carbon-doped oxide (SiCOH) with two CH3 for every three Si (amorphous Si27C18O45H54 model), one Kr atom, at the bottleneck of one simulation cell, centered 1.78 Å from the nearest atom of the unperturbed glass, shortest guest–host contact Kr···H 2.72 Å by transition-state theory on r2SCAN+rVV10 (remark: not checked against measurements; the glass is a bond-switching model; one of the path's saddles is unconfirmed, so the barrier may be too low; uncertain by an order of magnitude or more; a real film may be far more permeable) => decimal logarithm of the permeability P (mol m⁻¹ s⁻¹ Pa⁻¹) of that simulation cell in the dilute-gas limit at 25 °C -18.5, decimal logarithm of the permeability P (mol m⁻¹ s⁻¹ Pa⁻¹) of that simulation cell in the dilute-gas limit at 200 °C -16.8, decimal logarithm of the permeability P (mol m⁻¹ s⁻¹ Pa⁻¹) of that simulation cell in the dilute-gas limit at 400 °C -15.9
indium nitride (InN) [P6_3mc], glide on (10-10) with slip vector 1/3[-12-10], interlayer gap 2.04 Å at the cut, equibiaxial compressive strain of 2% within the slip plane by LDA on r2SCAN geometries (remark: not checked against measurements) => γ_usf with in-plane atomic positions held fixed and relaxation along the plane normal 1270 mJ/m²
isolated neutral Ti–Cr diatomic system, most stable electronic state found, E = 0 for the dissociated atoms by scalar-relativistic LDA (remark: not checked against measurements) => E_int at R = 1.8 Å -3.877 eV
NEt3 adsorbed on bare Co(0001), undissociated, 1.19 molecules/nm² by r2SCAN+rVV10 (remark: this method missed its lab check) => adsorption energy, negative when adsorption is favourable -1.15 eV
molybdenum silicide (MoSi2), (2 1 -1) facet, C11b structure, unreconstructed, vicinal to (110), second lowest-energy edge termination in PBEsol at midway chemical potentials, whose least coordinated atom is Si with 5 neighbours, with 1 more Si atom per period than the crystal and its terraces would have by RPBE on rescaled PBEsol geometries (remark: not checked against measurements) => E_vac − EF 4.90 eV
amorphous Si3N4 with 4.3 NH2 and 4.3 NH per nm², reaction N-[C6H12BO2]* + MoCl5 → N-MoCl4* + [C6H12BO2]Cl at a full inhibitor layer of pinacolborane (bound by HBpin + H* → BC6H12O2* + H2; 1.7 per nm²), less one molecule per cell,, 1.16 nm² cell, gas at 10 Pa by transition-state theory on rev-vdW-DF2//r2SCAN+rVV10 (remark: not checked against measurements; its edge-sharing tetrahedra may be unusually reactive; one patch of a glass that a learned potential made; the slab has a lower form; with estimated vibrations) => log10 of the site-normalised net rate (s⁻¹) at 250 °C, parallel reactions not considered -19.6, log10 of the site-normalised net rate (s⁻¹) at 400 °C, parallel reactions not considered -15.8, log10 of the site-normalised net rate (s⁻¹) at 550 °C, parallel reactions not considered -13.4
amorphous oxide of Ga and Zn in the atomic ratio 1:2, Ga atom (bonded to 5 O; 3.99 Å from the defect) at an O vacancy holding one H (charge +1; as H on metal; the missing O was bonded to 2 Ga and 1 Zn; nearest metals Ga at 1.8 Å, Zn at 1.9 Å, Zn at 2.5 Å, Ga at 3.2 Å and Zn at 3.6 Å) by r²SCAN (remark: not checked against measurements; a learned potential made the glass; includes a lasting rearrangement of the glass; without the cell's charged background, about 0.2 eV higher per unit of positive charge; with the core hole its sign may differ) => initial-state gallium 1s core-electron binding energy minus its mean value in the film without defects 0.25 eV, initial-state Ga 1s core-level binding energy shift relative to the same atom in the defect-free structure 0.11 eV
dried amorphous SiO2 substrate with exposed, strained silicon sites and 1.4 × 10¹⁴ free OH groups per cm², C atom (in C3H9Si; bonded to 3 H and Si; one of 3 alike) of reacted SiHMe3 (split into C3H9Si (on O) and H (on Si)), surface concentration Γ = 0.69 nm⁻² by r2SCAN ΔSCF on r2SCAN+rVV10 geometries (remark: not checked against measurements; one small patch, and a learned potential made the glass; the surface is metastable, as it has a lower form; other products may be lower) => core-level C 1s binding-energy shift (relative to C bonded to 3 H and Si in gaseous SiHMe3) -0.28 eV, initial-state part of the C 1s shift (relative to C bonded to 3 H and Si in gaseous SiHMe3) 0.58 eV, final-state (screening) part of the C 1s shift (relative to C bonded to 3 H and Si in gaseous SiHMe3) -0.86 eV
AlN(0001) with 75% of the surface Al atoms bearing NH2 and 25% bearing NH3, ethanol adsorbed, 10 Pa gas pressure, 1.00 nm² cell by transition-state theory on rev-vdW-DF2//r2SCAN+rVV10 (remark: not checked against measurements; the polar slab has an unscreened field) => log10(equilibrium coverage) of the molecularly adsorbed species at 250 °C, as a fraction of sites and with reactions neglected -8.7
SiH2(NHtBu)2 adsorbed on Ge(100)-(2×1), with one Cl on each dimer atom, coverage 0.39 per nm², intact by ωB97M-V//r2SCAN+rVV10 (remark: not checked against measurements) => adsorption energy, negative when adsorption is favourable -0.54 eV
tantalum carbide (TaC) [Fm-3m], W dissolved, element-rich limits at μi = μi(pure element) or where a vacancy formation energy reaches zero, other compounds neglected by RPBE on r2SCAN geometries (remark: the same calculation in r2SCAN missed its lab check) => Ta-rich equilibrium activation enthalpy of diffusion via V_Ta, with its most stable site as the zero of energy 7.21 eV, C-rich equilibrium activation enthalpy of diffusion via V_Ta, with its most stable site as the zero of energy 6.79 eV
Ru(0001) surface carrying 15.9 adsorbed chlorine atoms per nm², with no termination before adsorption, 0.76 nm² supercell by r2SCAN+rVV10 (remark: a rebuilt layer, which a real surface needn't reach; from a provisional projection) => ICOHP(Cl-Ru), mean for added Cl bonded to 1 Ru -3.78 eV, mean ICOBI per Cl–Ru bond, added Cl with 1 Ru neighbors 0.71